First-principles data

Within r²SCAN, the Ba3MgTaNbO9 (01-11) surface (space group P3m1) is found to have a surface energy of 1.2 J/m2.

Within r²SCAN, the (101) surface of ZrWMo (space group Imma) is found to have a surface energy of 3.0 J/m2.

Within r²SCAN, the (0001) surface of YPt2B (space group P6222) is found to have a surface energy of 1.8 J/m2.

Within r²SCAN, the CsTaWO6 (011) surface (space group Imma) is found to have a surface energy of 1.3 J/m2.